{"compound": "tetragonal AlGaAg2Te4", "space_group": "I-4, no. 82", "method": "r²SCAN", "powder d [pm/V]": 82.4, "largest d with pump and harmonic polarised alike [pm/V]": 113, "Miller ratio [pm/V]": 0.181}
{"compound": "monoclinic SbP5", "space_group": "Cm, no. 8", "method": "r²SCAN", "powder d [pm/V]": 282, "largest d with pump and harmonic polarised alike [pm/V]": 622, "Miller ratio [pm/V]": 0.208}
{"compound": "tetragonal AlInCu2Te4", "space_group": "I-4, no. 82", "method": "r²SCAN", "powder d [pm/V]": 80.4, "largest d with pump and harmonic polarised alike [pm/V]": 110, "Miller ratio [pm/V]": 0.115}
{"compound": "monoclinic titanium niobium oxide", "space_group": "Cm, no. 8", "method": "r²SCAN", "powder d [pm/V]": 3.19, "largest d with pump and harmonic polarised alike [pm/V]": 7.31, "Miller ratio [pm/V]": 0.045}
{"compound": "monoclinic BiCd4O10B3", "space_group": "Cm, no. 8", "method": "r²SCAN", "powder d [pm/V]": 2.69, "largest d with pump and harmonic polarised alike [pm/V]": 4.58, "Miller ratio [pm/V]": 0.100}
{"compound": "tetragonal AgSiBO4", "space_group": "I-4, no. 82", "method": "r²SCAN", "powder d [pm/V]": 0.57, "largest d with pump and harmonic polarised alike [pm/V]": 0.77, "Miller ratio [pm/V]": 0.068}
{"compound": "BiV3O9", "space_group": "C2221", "method": "r²SCAN", "powder d [pm/V]": 0.89, "largest d with pump and harmonic polarised alike [pm/V]": 1.22, "Miller ratio [pm/V]": 0.022}
{"compound": "zinc-blende CdS", "space_group": "F-43m", "measured": "refractive index = 2.5 (hawleyite, at 589 nm)", "method": "r²SCAN", "powder d [pm/V]": 13.9, "largest d with pump and harmonic polarised alike [pm/V]": 19.0, "refractive index": 2.344, "Miller ratio [pm/V]": 0.153}
{"compound": "AlSiP", "space_group": "R3m", "method": "r²SCAN", "powder d [pm/V]": 18.0, "largest d with pump and harmonic polarised alike [pm/V]": 44.3, "Miller ratio [pm/V]": 0.035}
{"compound": "rhombohedral Al10MgO16", "space_group": "R3m, no. 160", "method": "r²SCAN", "powder d [pm/V]": 0.10, "largest d with pump and harmonic polarised alike [pm/V]": 0.15, "Miller ratio [pm/V]": 0.013}
{"compound": "monoclinic BaNa2Si2O6", "space_group": "P2_1, no. 4", "method": "r²SCAN", "powder d [pm/V]": 0.18, "largest d with pump and harmonic polarised alike [pm/V]": 0.35, "Miller ratio [pm/V]": 0.044}
{"compound": "LiInP2O7", "space_group": "P21", "method": "r²SCAN", "powder d [pm/V]": 0.17, "largest d with pump and harmonic polarised alike [pm/V]": 0.23, "Miller ratio [pm/V]": 0.041}
{"compound": "tetragonal AlLaCaO4", "space_group": "I4mm, no. 107", "method": "r²SCAN", "powder d [pm/V]": 1.57, "largest d with pump and harmonic polarised alike [pm/V]": 1.98, "Miller ratio [pm/V]": 0.059}
{"compound": "TbAgTe2", "space_group": "P-421m", "method": "r²SCAN", "powder d [pm/V]": 2.43, "largest d with pump and harmonic polarised alike [pm/V]": 3.31, "Miller ratio [pm/V]": 0.003}
{"compound": "triclinic BiAs2S4", "space_group": "P1, no. 1", "method": "r²SCAN", "powder d [pm/V]": 63.1, "largest d with pump and harmonic polarised alike [pm/V]": 131, "Miller ratio [pm/V]": 0.101}
{"compound": "Li2GeO3", "space_group": "Cmc21", "method": "r²SCAN", "powder d [pm/V]": 0.36, "largest d with pump and harmonic polarised alike [pm/V]": 0.60, "Miller ratio [pm/V]": 0.056}
{"compound": "pharmacolite (CaHAsO4·2H2O)", "method": "r²SCAN", "powder d [pm/V]": 0.50, "largest d with pump and harmonic polarised alike [pm/V]": 0.76, "Miller ratio [pm/V]": 0.121}
{"compound": "BaSc2O(BO3)2", "space_group": "R32", "method": "r²SCAN", "powder d [pm/V]": 1.90, "largest d with pump and harmonic polarised alike [pm/V]": 2.75, "Miller ratio [pm/V]": 0.433}
{"compound": "monoclinic AgYSeS", "space_group": "P2_1, no. 4", "method": "r²SCAN", "powder d [pm/V]": 6.81, "largest d with pump and harmonic polarised alike [pm/V]": 11.7, "Miller ratio [pm/V]": 0.026}
{"compound": "sillenite TiBi12O20", "measured": "refractive index = 2.65 (sillenite, single crystal, at 514 nm, 298 K)", "method": "r²SCAN", "powder d [pm/V]": 4.48, "largest d with pump and harmonic polarised alike [pm/V]": 6.12, "refractive index": 2.389, "Miller ratio [pm/V]": 0.043}
{"compound": "tetragonal AlZn2CuS4", "space_group": "I-42m, no. 121", "method": "r²SCAN", "powder d [pm/V]": 2.09, "largest d with pump and harmonic polarised alike [pm/V]": 2.86, "Miller ratio [pm/V]": 0.020}
{"compound": "orthorhombic CrMg3N4", "space_group": "Pmn2_1, no. 31", "method": "r²SCAN", "powder d [pm/V]": 6.38, "largest d with pump and harmonic polarised alike [pm/V]": 12.8, "Miller ratio [pm/V]": 0.073}
{"compound": "rhombohedral NbCu3TeSe3", "space_group": "R3m, no. 160", "method": "r²SCAN", "powder d [pm/V]": 14.2, "largest d with pump and harmonic polarised alike [pm/V]": 21.6, "Miller ratio [pm/V]": 0.053}
{"compound": "hexagonal Nb4CaO11", "space_group": "P6_322, no. 182", "method": "r²SCAN", "powder d [pm/V]": 0.00, "largest d with pump and harmonic polarised alike [pm/V]": 0.00}
{"compound": "monoclinic Ba2GeS5", "space_group": "Cm, no. 8", "method": "r²SCAN", "powder d [pm/V]": 13.7, "largest d with pump and harmonic polarised alike [pm/V]": 23.9, "Miller ratio [pm/V]": 0.220}
{"compound": "NaNO2", "space_group": "Imm2", "method": "r²SCAN", "powder d [pm/V]": 3.08, "largest d with pump and harmonic polarised alike [pm/V]": 5.13, "Miller ratio [pm/V]": 1.833}
{"compound": "tetragonal AlGa2Sb3", "space_group": "I-4m2, no. 119", "method": "r²SCAN", "powder d [pm/V]": 165, "largest d with pump and harmonic polarised alike [pm/V]": 226, "Miller ratio [pm/V]": 0.092}
{"compound": "BaP2O6", "space_group": "P212121", "method": "r²SCAN", "powder d [pm/V]": 0.05, "largest d with pump and harmonic polarised alike [pm/V]": 0.08, "Miller ratio [pm/V]": 0.012}
{"compound": "tetragonal ordered Hf0.5Zr0.5O2", "space_group": "I4_1md, no. 109", "method": "r²SCAN", "powder d [pm/V]": 0.05, "largest d with pump and harmonic polarised alike [pm/V]": 0.07, "Miller ratio [pm/V]": 0.001}
{"compound": "monoclinic Ca2AsPO7", "space_group": "Cm, no. 8", "method": "r²SCAN", "powder d [pm/V]": 0.55, "largest d with pump and harmonic polarised alike [pm/V]": 1.34, "Miller ratio [pm/V]": 0.101}
{"compound": "SbO(AsO4)", "space_group": "P212121", "method": "r²SCAN", "powder d [pm/V]": 0.36, "largest d with pump and harmonic polarised alike [pm/V]": 0.49, "Miller ratio [pm/V]": 0.037}
{"compound": "monoclinic lithium tartrate", "space_group": "Cc, no. 9", "method": "r²SCAN", "powder d [pm/V]": 0.97, "largest d with pump and harmonic polarised alike [pm/V]": 1.99, "Miller ratio [pm/V]": 0.330}